GW (G₀W₀@PBE) run on YScSi2O7 (space group C2), +0.8% biaxial strain parallel to (100) finished: calculated direct band gap = 7.731 eV
r2SCAN run on SnSi2Ge3 (space group P3m1) (remark: without LO-TO splitting) finished: highest Γ-point phonon frequency = 401 cm^-1
PBE0@PBE run on Cd6Hg2MgZnTe10 (space group Pm), +2% biaxial strain in the (001) plane finished: calculated band gap = 1.5 eV
r2SCAN+SOC run on In2Sc4N3Sb3 (space group P3m1), same cell size and shape as In2Al4N3Sb3 finished: density of states within about 0.4 eV of the Fermi energy = 0.349 states/eV per atom